Simulation summary

When a (100) slab of LiO3 (lithium ozonide) (Imm2, #44) (film 4.1 angstroms in thickness) is calculated with r²SCAN, the density of states within about 0.2 eV of the Fermi energy is 0.682 states/eV per atom.
We ran PBEsol on Ni5Au4 (I4/mmm) and found that its theoretical VBM–CBM gap is 0.00 eV.
We ran PBEsol on Ge-site Si (SiGe) (9-fold site) in Au2 Ge3 Sr2 (P21/m, #11) (substitution level 1/12) and found that its substitution energy is 0.10 eV.
We ran PET-OMAD-S (machine-learned potential) on Hf1 Mo1 Zn1 Zr1 (F-43m, #216) and found that its lowest zone-center optical phonon frequency (negative if imaginary) is 149.1 cm-1.
We ran r²SCAN+rVV10 on a (010) slab of Cr1 Mn1 O8 Sb2 (Cmmm, #65) (film 9.9 angstroms in thickness) (remark: not the ground state) and found that its magnetic moment is 0.58 μ_B/atom.
When a neutral vacant H site (VH) (site 2 of 2) in H4 Li3 Rh1 (Cmcm, #63) (vs. pure elements, 48 atoms/cell) is calculated with HSE06 (remark: doubtful: it includes the strain energy of another functional's geometry), the defect formation enthalpy ΔHf is 1.51 eV.
We ran r²SCAN on the (11-20) surface of MgSc2Se (R-3m) (7.2 Å film) and found that its surface energy γ is 0.98 J m⁻².
We ran r²SCAN on Sn-site P (PSn) (site 1 of 4) in Si1 Sn1 (P3m1, #156) (substitution level 1/16) (remark: doubtful: the moment doesn't fit the electron count, so bands are partly filled on this k-mesh) and found that its net spin magnetisation per cell is 0.778 μ_B and its largest atomic spin magnetic moment is 0.071 μ_B.
When the (110) surface of WMn2Ga (Fm-3m) (6.2 Å film) is calculated with PBEsol, the density of states within about 0.2 eV of the Fermi energy is 0.862 states/eV per atom, the spin polarisation in the vicinity of the Fermi level is -21.14 % and the largest atomic spin magnetic moment is 2.101 μ_B.
When Se3 Sr1 (P-421m, #113) is calculated with AM05, the ΔHf is -1.06 eV/atom.
We ran HSE06 on the (110) surface of V2MoMn (F-43m) (4.2 Å film) and found that its density of states within about 0.2 eV of the Fermi energy is 0.596 states/eV per atom.
When MgCd3Zn2Te3Se3 (Cm) is calculated with MACE-MPA-0 (machine-learned potential), the bulk modulus B is 40 GPa.
We ran HISS on Pb-site Ta (TaPb) in Mg2 Mn1 O6 Pb1 (R3, #146) (substitution level 1/4) and found that its theoretical largest energy gap near the Fermi level is 2.342 eV, its theoretical E_LUMO − E_HOMO is 0.000 eV, its net spin magnetisation per cell is 13 μ_B and its largest atomic spin magnetic moment is 3.135 μ_B.
When Sb-site Si (SiSb) (next to 3 Ga and 1 In) in Ga5 In1 Sb6 (P2, #3) (substitution level 1/12) is calculated with PBEsol (remark: doubtful), the substitution energy is 0.63 eV.
When a (100) slab of K2 Pd1 S2 (Immm, #71) (film 9.0 angstroms in thickness) is calculated with LDA, the work function Φ is 3.07 eV.
We ran r²SCAN on MgScMoO4 (Imma) and found that its density of states within about 0.4 eV of the Fermi energy is 0.370 states/eV per atom.
We ran HSE06 on a neutral vacant Zn site (VZn) (next to 4 Se) in Mg1 S1 Se3 Zn3 (P3m1, #156) (vs. pure elements, 32 atoms/cell) (remark: doubtful: it includes the strain energy of another functional's geometry) and found that its defect formation enthalpy ΔHf is 4.61 eV.
When a (110) slab of Nb1 Ru3 Ta1 Ti1 (P4mm, #99) (film 4.3 angstroms in thickness) is calculated with PBEsol, the theoretical VBM–CBM gap is 0.00 eV.
When Ti-site Hf (HfTi) in Nb1 O6 Pb2 Ti1 (P4/mmm, #123) (substitution level 1/4) is calculated with r²SCAN (remark: doubtful), the substitution energy is -0.58 eV.
We ran r²SCAN on Ni substituting for Si in orthorhombic MgSiN2 (Pna21) (1 in 8) (remark: doubtful) and found that its net spin magnetisation per cell is 3.993 μ_B and its largest atomic spin magnetic moment is 1.864 μ_B.
When CsRb3Au4 (R-3m) is calculated with HISS, the theoretical VBM–CBM gap is 0.65 eV.
We ran r²SCAN+SOC on Ag1 Au1 Sr1 (Pnma, #62) (remark: doubtful: it includes the strain energy of another functional's geometry) and found that its ΔHf is -0.57 eV/atom.
We ran rev-vdW-DF2 on a 2D form of Re1 S5 Se1 W2 (Cm, #8) (1L nanosheet) (remark: doubtful) and found that its work function Φ is 4.28 eV.
We ran PBEsol on a (100) slab of C1 Cl2 Eu2 N2 (C2/m, #12) (film 9.4 angstroms in thickness) and found that its VBM depth below vacuum is 1.78 eV.
When a neutral vacant Ti site (Va(Ti)) in O4 Ti1 V1 (Pmc21, #26) (24-atom host supercell) is calculated with r²SCAN, the net spin magnetisation per cell is 0.000 μ_B.
We ran r²SCAN on Ir substituting for Co in Hf3Co2Cu3 (P31m) (1 in 6) and found that its density of states within about 0.4 eV of the Fermi energy is 0.700 states/eV per atom.
We ran LDA on S-site I (IS) (site 7 of 8) in S8 Sn3 Ti1 (P3m1, #156) (substitution level 1/24) (remark: doubtful) and found that its net spin magnetisation per cell is 0.192 μ_B and its largest atomic spin magnetic moment is 0.013 μ_B.
When In substituting for Ag (14-fold site) in Ca2ScAg3 (P4/mmm) (1 in 12) is calculated with r²SCAN, the substitution energy is -0.40 eV.
When Al4 Cu1 Ni2 (R-3m, #166) is calculated with PBEsol, the density of states within about 0.2 eV of the Fermi energy is 0.348 states/eV per atom, the Voigt–Reuss–Hill shear modulus is 59.48 GPa, the modulus of elasticity (Hill average) is 156.0 GPa, the C11 is 239.7 GPa, the C12 is 112.3 GPa and the C13 is 74.76 GPa.
When a 2D form of ScBr3 (scandium bromide) is calculated with r²SCAN, the conduction band minimum below the vacuum level is 4.12 eV.
When a neutral Zr vacancy (next to 3 C) in Zr3AlCN (P-3m1) (36-atom cell, from the pure elements) is calculated with PBEsol, the defect formation enthalpy ΔHf is 5.79 eV.
When the (110) surface of SrPdTe (I41md) (18.8 Å film) is calculated with optB88-vdW (remark: doubtful: it includes the strain energy of another functional's geometry), the surface energy γ is 0.63 J m⁻².